DFT results

tetragonal Ti2NbN3 (#139), (110) facet, 8.6 Å film | PBE | mean density of states in a window of roughly ±0.2 eV centred on EF: 0.486 states/eV per atom
Ga2Al4As3Sb3 (Cm), Se substituting for Sb (site 1 of 3), 11.1% Se | r2SCAN | calculated maximum gap around the Fermi energy: 0.870 eV | calculated energy gap between occupied and unoccupied states: 0.000 eV
cubic Li (#229), neutral hydrogen in an interstitial position, 54-atom cell | r2SCAN | mean density of states in a window of roughly ±0.4 eV centred on EF: 0.427 states/eV per atom
trigonal Ga3AlN4 (#156), neutral aluminum on the gallium site (site 3 of 3), 32-atom cell | HSE06@PBE | calculated maximum gap around the Fermi energy: 4.001 eV | calculated energy gap between occupied and unoccupied states: 4.001 eV; vs experiment: Al0.25Ga0.75N (alloy, amorphous): optical gap = 4.1 eV (film, from transmission cutoff near 300 nm, UV-visible transmission)
cubic BaSrGaVO6 (#216) | TPSS | calculated energy band gap: 1.53 eV
trigonal NbSi2C3 (#156), boron-for-carbon substitution (next to 1 Nb and 3 Si), 1 in 12 | PBEsol | substitution energy E_sub: 0.99 eV
B20 RhGe, (001) facet, 9.7 Å film | PBEsol | WF: 4.57 eV
PdPt3S4 (Fmmm) | PET-OMat-S (machine-learned potential) | ΔHf: -0.43 eV per atom
monoclinic Hf3SSe5 (#8), two-dimensional structure, 1 layer | r²SCAN+D3(BJ) | ΔHf: -1.52 eV per atom
hexagonal Ca3Ag3AsP2 (#189) | PBEsol | Hill shear modulus: 46.03 GPa | Hill-averaged Young's modulus: 114.8 GPa | C11: 131.5 GPa | C12: 40.66 GPa | C13: 50.57 GPa | C33: 134.8 GPa
monoclinic K4Na4SiGe3As8 (#5) | TPSS | hole eff. mass (directional harmonic avg.): 1.468 mₑ
CrSi2-type TaGe2, (0001) facet, 11.2 Å film | PBE | mean density of states in a window of roughly ±0.2 eV centred on EF: 0.700 states/eV per atom
L12 VIr3, (111) facet, 4.4 Å film | rev-vdW-DF2 | mean density of states in a window of roughly ±0.2 eV centred on EF: 1.274 states/eV per atom
trigonal HfZr3S8 (#164), two-dimensional structure, 2 layers | HSE06@PBE | IP: 6.92 eV
γ-MoNi3, (100) facet, 6.3 Å film | PET-OMAD-S (machine-learned potential) | surface energy σ: 2.48 J m⁻²
tetragonal HfZr4O10 (#87), niobium-for-hafnium substitution, 1 in 4 | r2SCAN | net μ_spin per cell: 1 Bohr magnetons | largest on-site spin moment: 0.570 Bohr magnetons
trigonal SnGe2Se2Te (#156) | GLLB-SC | electron effective mass m*: 0.29 mₑ
monoclinic In3YN4 (#11) | PET-OMat-S (machine-learned potential) | atomic volume: 13.5 Å^3/atom
rhombohedral MoIr (#166), neutral missing iridium atom, 32-atom cell | PBE | mean density of states in a window of roughly ±0.4 eV centred on EF: 0.858 states/eV per atom
hexagonal NbSiC2 (#186), neutral missing carbon atom (next to 1 Nb and 3 Si), 32-atom cell, from the pure elements | PBEsol (remark: doubtful: it includes the strain energy of another functional's geometry) | E_form: 1.34 eV
zinc-blende CuCl (#216), (110) facet, 11.2 Å film | PET-OMAD-S+D3(BJ) (machine-learned potential) | surface energy σ: 0.13 J m⁻²
trigonal CuInTe2 (#156), (11-20) facet, 4.4 Å film | PBE | mean NN distance: 2.589 Å | film thickness measured between the outermost atomic centers: 2.736 Å | closest atom–atom distance: 2.523 Å
cubic Ba4Zr3TiO12 (#229) | rigid-ion Morse (force field) | BaTiO3–BaZrO3 mixing energy (Pm-3m endmembers as reference): 2.802 meV/atom
Ru (Fm-3m), (111) surface, 6.5 Å film | EAM (force field) | surface energy σ: 2.67 J m⁻²
NbC, (001)-oriented slab, about 9 Å thick | PBEsol | mean density of states in a window of roughly ±0.2 eV centred on EF: 0.404 states/eV per atom
rhombohedral Mg4TeSe3 (#160), (11-20) facet, 8.7 Å film | SCAN | electron affinity: 3.25 eV
orthorhombic GeSi4C (#44) | r2SCAN | mean density of states in a window of roughly ±0.4 eV centred on EF: 0.048 states/eV per atom
rhombohedral LaGaO3 (R-3c), neutral La vacancy, 30-atom cell | PBEsol | net μ_spin per cell: 3 Bohr magnetons | largest on-site spin moment: 0.405 Bohr magnetons
cubic AlP | WC | electron effective mass m*: 0.31 mₑ
GeS, tellurium-for-sulfur substitution in a sheet, 1 in 16 | LDA | IP: 4.65 eV
rhombohedral Li16Nb2N8O (#148), neutral missing lithium atom (next to 5 Li, 3 N and 1 O), 27-atom cell | PBE | net μ_spin per cell: 0.998 Bohr magnetons | largest on-site spin moment: 0.123 Bohr magnetons
MoSeTe (R3m), sheet, 1 layer | PBE+D3(BJ) (remark: doubtful) | IP: 5.46 eV